First-principles data

When a top Pb atom (originally bonded to 7 F) carrying 2 PMe3 on (111) crystal plane of beta-phase PbF2, as a surface (cell area 1.35 nm²) is calculated with r2SCAN+rVV10 (remark: a state may be metastable; crowded by its periodic images), the Bader atomic charge of Pb is 1.24 e, the total Bader charge of the ligands is 0.38 e, the outward relaxation of the Pb atom is 3.18 Å, the shortest Pb-surface bond distance, d_min is 2.27 Å and the number of surface bonds retained by the Pb atom is 1.

We ran r2SCAN on r2SCAN+rVV10 geometries on a free-standing (01-12) film of 8 cation layers cut from α (corundum, R-3c) Al2O3 (indexed on a 4.8 × 4.8 × 13.0 Å cell, 2×2 cell, bare, doped with 1 La for Al per 97 Å² cell, dopants in the outermost cation layer) (remark: not checked against measurements) and found that its solution energy (taking up hexagonal La2O3 and giving off corundum) is -0.594 eV per La and its doping-induced shift of the dopant-side vacuum level relative to the far-side vacuum level is -1.32 eV.